Computed values

β-Si<sub>3</sub>N<sub>4</sub>(0001) slab terminated by 6.0 NH<sub>2</sub> and 6.0 NH per square nanometer of surface, surface N atom (bonded to 2 Si, and to Hf of the adsorbate; 1.5 Å below the adsorbate-free surface's top heavy atom) beside the adsorbed product of the step Hf-N-H* + AlCl3 → Hf-N-AlCl2* + HCl (earlier: HfCl4 binds at N-H and loses Cl as HCl, then NH3 replaces the grafted group's Cl with NH2, releasing HCl (three times)), coverage 0.67 per nm² by r2SCAN ΔSCF on r2SCAN+rVV10 geometries (remark: its lab check passed, but had no case like this; the product may have lower forms) => binding energy E<sub>b</sub> of the nitrogen 1s level with respect to the vacuum level of the surface without adsorbates (calibrated to one measured line) 399.48 eV, ΔE<sub>B</sub>(N 1s) relative to the substrate line -0.94 eV, initial-state N 1s chemical shift referenced to the substrate signal -0.85 eV, ΔBE_final(N 1s) vs. substrate peak -0.09 eV